Formula, Symmetry, Case, Method, Remark, Result
InGaZnO4, P2/m, "zinc-on-indium antisite, Ga and Zn ordered in rows, charge 0, spin 1/2, on the In site with 6 O at a mean 2.19 Å, about C2h symmetry, nucleus: O with 2 Ga at 1.90 Å and 1 Zn at 2.00 Å, 3.01 Å from the atom with the most spin, mean of 4 alike", r2SCAN on HSE06 geometries, in a test radical the isotropic part was over 25% off the all-electron value, isotropic part of the ¹⁷O hyperfine tensor -2.68 MHz; ¹⁷O dipolar hyperfine coupling T (A∥ = a_iso + 2T) -3.62 MHz
zinc-blende SiGe, F-43m, "Pt on Si's site, an ordered alloy, net spin 1 μB at charge -1 and 0 μB at charge -2", HSE06, "the same atoms are lower as another defect; the spin is unsure; from an extrapolated curve; such barriers missed their lab check, and real ones can be far lower", classical barrier for hole capture at charge state -2 (configuration-coordinate diagram) 1.22 eV
the product complex of the gas-phase ligand exchange ZrF4 + SiH2Cl2 → ZrClF3 + SiH2ClF, -, singlet, ωB97M-V//ωB97X-D3(BJ), not checked against measurements, relative enthalpy at 298 K (vs. separated reactants) -55.6 kJ/mol
"aminated monoclinic HfO2(001), with 3.8 bridging NH2 and 3.8 bridging OH per nm²", -, "etch step *Hf + *OH + HCl(g) + H2O(g) → *Hf-Cl + H2O(g) + H2O(g) (HCl turning OH into H2O, with H2O as the proton's relay), 1.06 nm² cell", r2SCAN+rVV10, "not checked against measurements; a barrierless path may exist; other bonds change too; the surface is metastable, as it has a lower form", "reverse activation energy from the adsorbed products 1.04 eV; effective barrier including desorption, defined as the largest rise from any state to a later state 2.71 eV"
O in hcp Ru at the symmetric tilt grain boundary with boundary plane (11-24) and rotation axis [1-100], -, one solute per 0.65 nm² of boundary area, PBEsol, the same calculation in r2SCAN missed its lab check, "ΔE_seg for the lowest-energy segregation site, bulk Ru interstitial reference (negative = attractive) -2.09 eV"
gas-phase dissociation SiH2Ph⁻ → SiHPh⁻ + H, -, -, ωB97M-V//ωB97X-D3(BJ), not checked against measurements, fragmentation energy at 0 K 3.19 eV
clean Cu(111), -, "reaction Ru(EtCp)2 → C14H17Ru* + H* (by C-H scission; Ru(EtCp)2 = bis(ethylcyclopentadienyl)ruthenium) at a full inhibitor layer of trichloro(propyl)silane (bound by Si(nPr)Cl3 → SiC3H7Cl2* + Cl*; 2.0 per nm²), surface cell area 1.48 nm²", r2SCAN+rVV10, "an unconfirmed saddle; the inhibitors move aside, over an unknown barrier", atoms-in-molecules (AIM) charge of the reacting Cu atom at the transition state 0.17 e; atoms-in-molecules (AIM) charge of the reacting C atom at the transition state -0.17 e; atoms-in-molecules (AIM) charge of the reacting H atom at the transition state -0.14 e
oxygen-vacancy–fluorine complex near the interface of an amorphous Al2O3 film on amorphous InGaZnO4, -, "a-InGaZnO4 side of interface 2, d = 1.6 Å", r2SCAN, one site in one model; shallow levels aren't counted, thermodynamically stable charge state for all Fermi levels in the gap of amorphous InGaZnO4 1 e